Calculated properties

shorted FeCAP made of (001)-oriented Pca21 Hf$_{0.5}$Zr$_{0.5}$O$_{2}$ and Mo(110) electrodes, 8 cation planes, ordered alloy, bcc Mo strained to the film, abrupt single-domain model, polarization relative to cubic fluorite, pointing from bottom to top, one extra H atom between cation planes 2 and 3 from the bottom, one per 79 Å², neutral cell by PBEsol on r2SCAN+rVV10 geometries (remark: not checked against measurements) => raw formation energy of an added H atom with respect to H$_{2}$ at 0 K 0.99 eV